willemite-II Si<sub>3</sub>N<sub>4</sub> by AM05 => calculated band gap 4.0 eV; vs experiment: Si3N4 (amorphous): band gap 5.0 eV (stoichiometric)